Q: What does DFT-PBEsol give for rock salt strontium sulphide (+1.6% uniaxial strain parallel to [111])?
A: The E(ε) − E(0) is 1.424 meV per atom and the σ_uniaxial (tensile > 0) is 1.108 GPa.